DFT results

HSE06 ΔSCF on r2SCAN geometries run on quartz (silica) (P3221, #154), pair made of F on the O site and the H interstitial, charge 0, atom: F with 1 Si at 1.59 Å, part of the defect (remark: such values missed their lab check, which had only other elements) finished: core-level F 1s binding-energy shift (relative to F on O's site at charge +1) = -3.93 eV
HSE06 ΔSCF on r2SCAN+rVV10 geometries run on am-Al2O3 with a surface OH concentration of 7.2 per nm², F atom (bonded to C; one of 6 alike) of intact adsorbed hexafluoroacetylacetone (enol), θ = 0.90 nm⁻² (remark: not checked against measurements; one small patch, and a learned potential made the glass; the surface is metastable, as it has a lower form) finished: core-level F 1s binding-energy shift (relative to F bonded to C in gaseous Hhfac, 1.34 Å from its heavy neighbour) = -0.91 eV
r2SCAN ΔSCF on r2SCAN+rVV10 geometries run on hydroxylated m-HfO2(-111) slab with 2.3 singly coordinated and 2.3 bridge-bonded OH groups per nm² of surface, F atom (in F5W; bonded to W, and to Hf of the surface; F-W 2.10 Å, F-surface Hf 2.13 Å; one of 2 alike) of the adsorbed product of the step O-H* + WF6 → O-WF5* + HF, θ = 0.76 nm⁻² (remark: not checked against measurements; the product may have lower forms) finished: core-level F 1s binding-energy shift (relative to F bonded to W in gaseous WF6) = -3.52 eV, initial-state part of the F 1s shift (relative to F bonded to W in gaseous WF6) = -2.26 eV, final-state (screening) part of the F 1s shift (relative to F bonded to W in gaseous WF6) = -1.26 eV